Calculated properties

beta-Mn3Al9Si by r2SCAN -> atomic volume 14.3 Å³/atom
ordered CuSe0.2S0.8 in C2/m by r²SCAN+rVV10 -> atomic volume 17.0 Å³/atom